Relaxed structures from a DFT study of one Si atom on free-standing graphene with a single C vacancy whose 3 rim atoms are replaced by N

They can include metastable forms, forms that only their symmetry keeps from distorting, and reference structures, such as a clean host or a free molecule. Many lattices were held, and may come from another functional. Learned potentials proposed many of the starting structures, and made any amorphous part.

A sheet (68 C, 3 N and 1 Si atoms), relaxed in r2SCAN+rVV10:
72
Lattice="14.7365 0 0 -7.3683 12.7622 0 0 0 14" pbc="T T F"
C 7.367 0.003 6.332
C -2.458 5.671 6.326
C -0.001 5.675 6.319
C 2.456 5.672 6.328
C -1.232 6.381 6.303
C 1.23 6.381 6.304
C 3.685 6.38 6.334
C 11.048 6.38 6.332
C -3.687 7.799 6.324
C -1.23 7.798 6.284
C 1.229 7.798 6.286
C 3.684 7.798 6.329
C -2.459 8.506 6.3
C -0.001 8.508 6.278
C 2.456 8.506 6.304
C -2.453 9.924 6.314
C 0 9.928 6.284
C 2.453 9.925 6.32
C -1.228 10.638 6.3
C 1.225 10.637 6.303
C -1.23 12.055 6.324
C 1.227 12.055 6.327
C 4.912 0.003 6.368
C 9.821 0.003 6.372
C 4.902 1.419 6.406
C 7.367 1.419 6.361
C 9.832 1.418 6.407
C 6.133 2.128 6.381
C 8.599 2.128 6.382
C 3.678 3.538 6.407
C 6.138 3.545 6.388
C 8.596 3.545 6.388
C 11.056 3.538 6.407
C -1.229 3.554 6.41
C 1.227 3.557 6.409
C -0.001 4.266 6.377
C 2.458 4.254 6.373
C 4.909 4.25 6.382
C 7.366 4.255 6.385
C 9.824 4.25 6.382
C 12.276 4.254 6.372
C 4.912 5.671 6.362
C 7.366 5.673 6.388
C 9.822 5.672 6.361
C 6.142 6.385 6.383
C 8.591 6.386 6.382
C 6.143 7.807 6.409
C 8.59 7.807 6.407
C 4.912 8.506 6.375
C 9.822 8.506 6.369
C -4.904 9.921 6.403
C 4.901 9.92 6.411
C -3.677 10.63 6.37
C 3.673 10.629 6.378
C -3.676 12.048 6.402
C 3.676 12.049 6.411
C 3.662 2.117 6.461
C 11.071 2.115 6.462
C -1.206 2.153 6.544
C 1.204 2.151 6.541
C 7.366 8.531 6.463
C -6.108 10.645 6.542
C 6.107 10.643 6.543
C -4.905 12.729 6.541
C 4.901 12.729 6.544
C 2.424 1.403 6.557
C 12.309 1.401 6.558
C 7.364 9.961 6.559
N 0 1.512 6.685
N -6.055 12.004 6.685
N 6.059 12.005 6.686
Si 14.732 0.003 7.722
